Simulation summary

Compound, Case, Functional, Remark, Result
cubic diamond (C), "Au_{C}, net spin moment: 1 μB for charge +2, 2 μB for charge +1", r2SCAN, "the spin is unsure; the carrier changes its orbital on the way; from an extrapolated curve; such barriers missed their lab check, and real ones can be far lower", classical capture barrier from the configuration-coordinate curves (hole capture at charge +1) 0.02 eV; Marcus capture barrier (hole capture at charge +1) 0.02 eV
AlH3(N(CH3)3) adsorbed on Al-terminated Al3Ti(110) precovered with 3.6 N(CH3)2 per nm², periodic surface cell of 1.4 square nanometres, rev-vdW-DF2, this method missed its lab check on clean surfaces; an adsorbed state may be short-lived; it may split as it lands, adsorption energy (negative if bound) -0.53 eV
perovskite CaZrO3, "(001) film at +3% biaxial strain, space group Cc, pseudocubic axes a ≤ b", LDA, the same calculation in r2SCAN+rVV10 missed its lab check; r2SCAN+rVV10 missed a lab check of how strain shifts anatase's soft mode, soft-mode frequency along a 247 cm-1; soft-mode frequency along b 247 cm-1; soft-mode share of the ionic permittivity along a 0.16; soft-mode share of the ionic permittivity along b 0.16
α-cristobalite SiO2(101) with a single-silanol density of 4.9 nm⁻², "band of the bend of OH bonded to Hf (mixed with the torsion of OH bonded to Si; one mode per cell) at the reacting site after the step Hf-O-H* + AlMe3 → Hf-O-AlMe2* + CH4 (earlier: HfCl4 binds at O-H and loses Cl as HCl, then H2O replaces the grafted group's Cl with OH, releasing HCl (three times)), slab model with a cell area of 1.6 nm²", PBEsol, "not checked against measurements; the product may have lower forms; less sure, as it couples to atoms that were held", "infrared intensity (per cell, field normal to the surface) 6.2 km/mol"
"fluorinated m-HfO2(001), with 7.6 bridging F per nm², after adsorbing 3.8 HF per nm²", "reaction HF(g) → HF(surface, split or whole), in-plane supercell area: 1.05 nm2", HSE06//r2SCAN+rVV10, not checked against measurements; the starting surface has a lower form, mean reaction energy (from zero up to this coverage) -1.45 eV; mean reaction energy (from 1.9 per nm² up to this coverage) -1.40 eV
a shorted capacitor of wurtzite Al0.67Sc0.33N (0001) between Mo(110) electrodes, "8 cation planes thick, ordered alloy with zigzag chains of the rarer cation, bcc Mo strained to fit the film, single domain, with 1/3 O added for each outermost cation at its top interface, polarized toward the top interface, planes counted from the interface that the polarization points away from", r2SCAN+rVV10, not checked against measurements; an interface reacted, density of states at the Fermi level in cation plane 1 0.046 per eV per cation; density of states at the Fermi level in cation plane 2 0.0048 per eV per cation; density of states at the Fermi level in cation plane 3 0.00064 per eV per cation; density of states at the Fermi level in cation plane 4 8.4e-05 per eV per cation; density of states at the Fermi level in cation plane 5 7.9e-05 per eV per cation; density of states at the Fermi level in cation plane 6 0.00061 per eV per cation
amorphous In-Ga-Zn oxide (In:Ga:Zn = 1:1:2), "O atom (neighbours In at 2.05 Å (which has 6 O), In at 2.08 Å (6 O), In at 2.15 Å (6 O), Zn at 2.49 Å (5 O)), defect-free, quenched sample 5, 1 eV broadening, energy scale calibrated to ZnO's measured peak", r2SCAN with a full core hole, not checked against measurements; a learned potential made the glass, peak cross-section of the O K-edge absorption (1st of 2 peaks) 0.96 Mb; peak cross-section of the O K-edge absorption (2nd of 2 peaks) 0.98 Mb
"interstitial metal atom, Ag, in organosilicate low-k dielectric (SiCOH) with [CH3]/[Si] = 2/3", "total cell charge 0, mean over cells of the lowest-energy site", PBEsol on r2SCAN geometries, not checked against measurements; the glass is a bond-switching model, solution energy (against bulk Ag) 2.89 eV; solution energy (against a free Ag atom) -0.20 eV